DFT results

Ba3Ti2O7 (Fmm2), under uniaxial strain of -2.25% in the [010] direction | r²SCAN | softest optical mode frequency at q = 0 (negative if unstable): 80.08 cm-1 | ⟨ε∞⟩: 4.804 | orientationally averaged refractive index in the long-wavelength limit: 2.192
YHfGe (P4/nmm) | HSE06 | softest optical mode frequency at q = 0 (negative if unstable): 108.2 cm-1